With r²SCAN, we obtain for Li4UO5 (space group I4/m, tetragonal) (biaxial ε_∥ = +0.75%, (001) plane) an ε_⊥ (normal to the (001) plane) of -0.403 %.
With r²SCAN, we obtain for Zr3Ta4C7 (space group R3m, rhombohedral) (biaxial ε_∥ = -4.5%, (0001) plane) an a-axis lattice constant of 3.080 Å, a lattice parameter c of 57.07 Å, a ρ of 11.49 g/cm3, an average nearest-neighbour interatomic distance of 2.218 Å, a shortest C nearest-neighbour distance of 2.188 Å and a maximum distance from C to its first-shell neighbors of 2.307 Å.
Calculations on MgBi2O4 (space group C2/m, monoclinic) with r2SCAN+rVV10 yield a computed band-gap energy of 2.00 eV.
With M08-SO, we obtain for CsFeO6I (space group P312, trigonal) (at 5 gigapascals) a strong-absorption onset (α = 10 μm⁻¹) of 6.211 eV, a reflectance (589 nm) of 7.561 %, a refractive index n (λ = 589 nm) of 1.758, an extinction coefficient κ (λ = 589 nm) of 0.000, a refractive index n (λ = 193 nm) of 1.952 and an extinction coefficient κ (λ = 193 nm) of 0.331.
With r²SCAN, we obtain for TiNi2Au (space group P4/mmm, tetragonal) a formation enthalpy of -0.26 eV/atom.
Calculations on Ti7Fe4Co2 (space group C2/m, monoclinic) (at 12 gigapascals) with r²SCAN (remark: doubtful: it relaxed to a cell whose proportions differ from the given one's by over 8%) yield a total magnetic moment per atom of 0.44 μB/atom.
With GW (G0W0 from r2SCAN), we obtain for Pb2Cd4Se3Te3 (space group Cm) (at 1.5 GPa) a computed minimum direct band gap of 1.802 eV.
With GGA-PBEsol, we obtain for TiFe6Ge4Si2 (space group P6/mmm, hexagonal) (uniaxially strained by +3% along [1-100]) (remark: doubtful) an a-axis lattice constant of 4.980 Å, a lattice parameter c of 7.735 Å, a ρ of 7.433 g/cm3, an average nearest-neighbour interatomic distance of 2.411 Å, a shortest Si nearest-neighbour distance of 2.347 Å and a maximum distance from Si to its first-shell neighbors of 2.364 Å.
With optB88-vdW, we obtain for Sn4H8N2S2 (space group C2/c, monoclinic) an orientationally averaged effective hole mass (harmonic average) of 2.720 m_0.
Calculations on Sr2Sn2Bi (space group Cmmm, orthorhombic) with GGA-PBEsol yield an average volume per atom of 32.5 Å³/atom.
Calculations on MnNbGaC (space group P-6m2, hexagonal) with GGA-PBEsol yield an electronic DOS in a window of about ±0.2 eV centered on the Fermi energy of 0.655 states/eV per atom, a spin polarization P close to the Fermi level of -2.33 %, an arithmetic mean of the Voigt and Reuss shear moduli of 92.82 GPa, a Young's modulus (Voigt–Reuss–Hill average) of 239.1 GPa, a stiffness matrix element C11 of 297.8 GPa and a stiffness matrix element C12 of 122.1 GPa.
With WC, we obtain for double perovskite NaBa2O6I (remark: doubtful: it includes the strain energy of another functional's geometry) a formation enthalpy of -1.82 eV/atom.